{"compound": "monoclinic HfO2", "space_group": "P21/c", "system": "Y on Hf's site next to interstitial Cu, charge -1, spin 1/2, about C1 symmetry", "method": "PBEsol on HSE06 geometries", "remark": "this charge is never the stable one", "total spin population on the Cu atoms [electrons]": 0.26, "total spin population on the Hf atoms [electrons]": 0.36, "total spin population on the O atoms [electrons]": 0.38, "total spin population on the Y atoms [electrons]": 0.00}